Calculated properties

We ran HSE06 on a 2D sheet of boron phosphide (BP) and found that its ionization potential is 5.4 eV.
We ran PBEsol on a 2D sheet of platinum ditelluride (PtTe2) and found that its ionization potential is 4.8 eV.
We ran PBEsol on a 2D sheet of MgCaCl4 and found that its ionization potential is 8.2 eV.
We ran RPBE+D3 on a sheet of AlBN2 and found that its ionization potential is 5.2 eV.
We ran HSE06 on a sheet of TiS2 and found that its ionization potential is 6.3 eV.
We ran PBE on a 2D sheet of gallium telluride (GaTe) (both in-plane lattice constants changed by +2.4%) and found that its ionization potential is 5.3 eV.
When a 2D sheet of InSbSeTe2 (both in-plane lattice constants changed by +1%) is calculated with LAK (remark: doubtful), the ionization potential is 5.6 eV.
When a 2D sheet of antimony telluride (Sb2Te3) is calculated with PBEsol, the ionization potential is 5.0 eV.
We ran PBEsol on a 2D sheet of HfPtSe4 and found that its ionization potential is 5.1 eV.
When a 2D sheet of HfSeTe (both in-plane lattice constants changed by +1.5%) is calculated with r2SCAN (remark: doubtful), the ionization potential is 5.1 eV.
We ran r2SCAN on a sheet of Bi2GaSbTe6 (on the lattice of Bi2InSbTe6) and found that its ionization potential is 5.2 eV.
When a 2D sheet of WMoS4 is calculated with HSE06, the ionization potential is 6.2 eV.
When a 2D sheet of NbReS4 (both in-plane lattice constants changed by +1.6%) is calculated with LDA, the ionization potential is 5.9 eV.
When a 2D sheet of indium monosulfide (InS) (both in-plane lattice constants changed by +6%) is calculated with PBEsol, the ionization potential is 6.1 eV.
We ran PBE+D3(BJ) on a 2D sheet of Bi3Sb3SeS2Te6 (remark: doubtful) and found that its ionization potential is 5.0 eV.
We ran r2SCAN on a sheet of AsSbSTe2 (remark: doubtful) and found that its ionization potential is 5.8 eV.